Q: What does r2SCAN give for orthorhombic Mg2AgGa3 (Pmm2, no. 25)?
A: The Drude plasma energy ħΩ_p is 7.52 eV, the Fermi-surface rms average of vF is 11.4 ×10⁵ m/s, the interconnect figure of merit ρλ is 10.7 ×10⁻¹⁶ Ω m², the minimum plasma energy ħω_p is 5.69 eV, the largest principal plasma frequency is 9.14 eV and the ρλ along the most favorable axis is 7.98 ×10⁻¹⁶ Ω m².